DFT results

Crystal  System  Method  Remark  Result
the reaction CH3OH* → CH3O* + H* on Ru(10-15) precovered with 1.8 PhEt per nm²  1.69 nm² cell, PhEt: ethylbenzene  r2SCAN+rVV10//rev-vdW-DF2  the same calculation in rev-vdW-DF2 missed its lab check on clean surfaces' barriers; any barrier to entering the layer is left out  TS energy vs. gas-phase reactant -0.41 eV
InGaZnO₄ (amorphous, surface OH: 6.9 nm⁻²)  band of the bend of OH bonded to Ga and W (mixed with the symmetric Ga-O stretch of OH bonded to Ga and W; the 2nd highest in wavenumber of 3 such; one mode per cell) at the reacting site after the step O-WF5* + H2O → O-WF4(OH)* + HF (earlier: WF6 binds at O-H and loses F as HF), 1.2 nm² cell  r2SCAN+rVV10  such values missed their lab check in r2SCAN+rVV10; one small patch, and a learned potential made the glass; the product may have lower forms  vibrational frequency in the harmonic approximation 702 1/cm
borosilicate glass with four B to 15 Si (modelled as Si30B8O72)  reaction Si-O + H2 → Si-H + H-O of one molecule with one Si-O bond, mean over 3 typical bonds  rev-vdW-DF2 on r2SCAN+rVV10 geometries  barely checked against measurements; the glass is a bond-switching model; probably about 0.2 eV too low, to judge by coupled cluster on molecules  transition state energy ETS (referenced to the free gas and pristine glass) 2.59 eV; activation energy relative to the molecule's lowest-energy state next to the bond 2.59 eV
In₂O₃ (amorphous)  reaction In-O + H2 → In-H + H-O of one molecule with one In-O bond, at one 2.24 Å bond picked as typical, with the attacked In bonded to 6 O, and the leaving O to 4 In at angles of 97°, 99° and 111° to the bond  transition-state theory on r2SCAN+rVV10  not checked against measurements; a learned potential made the glass; may be several orders of magnitude too high; the search is unsure in glasses with a metal; reducing the cations instead may be far more favourable; no tunnelling or back reaction  log10 of the rate constant in s⁻¹ from the pre-reaction complex at 25 °C 7.0; reaction rate per bond at 25 °C in equilibrium with a gas reservoir at 1 bar (log10 of the value in s⁻¹) -25.1
decomposition of SiHCl₃* to SiHCl₂* + Cl* over silicon-terminated tetragonal MoSi₂(112) with preadsorbed molybdenum (19.4 atoms/nm²)  1.24 nm² cell  r2SCAN+rVV10//rev-vdW-DF2  the same calculation in rev-vdW-DF2 missed its lab check on clean surfaces' barriers; the surface itself rearranges; the layer rearranges into a lower form than its reference; a pose with a barely broken bond is lower; an adsorbed state may be short-lived; no saddle was found on the path; further bonds break past the saddle  peak energy of the proposed pathway relative to the adsorbed products at infinite separation 3.90 eV
gallium arsenide (GaAs)  Hf_Ga center, charge 0, spin 1/2, about D2 symmetry, nucleus: As with 4 Ga at 2.45 to 2.46 Å, 6.2 Å from the atom with the most spin, mean of 4 alike  DD-PBE0 on HSE06 geometries  the isotropic part lacks core polarization  isotropic hyperfine coupling to arsenic-75 7.88 MHz; ⁷⁵As dipolar hyperfine coupling A_dip (A∥ = A_iso + 2A_dip) 0.60 MHz
surface step Ni(CH₂CHCH₂)* → Ni(CH₂CCH₂)* + H* on the Ni termination of δ-Ni₂Si(100) (cell axes b < a < c) covered beforehand with 8.6 SiCl per nm²  1.05 nm² cell  rev-vdW-DF2  this method missed its lab check on clean surfaces' barriers; an adsorbed state may be short-lived; the layer has a lower arrangement that the search missed; counts from the reactant's rearranged layer; the top may be too high, as its layer is in a higher form than the reactant's; a lower path may have been missed; no saddle, and the path may rise further  peak energy of the proposed pathway relative to the adsorbed products at infinite separation 1.38 eV
gas-phase protolysis WH2Cp2 + CH3CH2OH → WH2(CH3CH2O)Cp + CpH  -  PW6B95-D3(BJ)//ωB97X-D3(BJ)  the same calculation in ωB97M-V missed its lab check on activation energies; part of the path wasn't followed, so the barrier may be higher  enthalpy barrier at 298 K with respect to the free reactants on the singlet potential energy surface 151.5 kJ/mol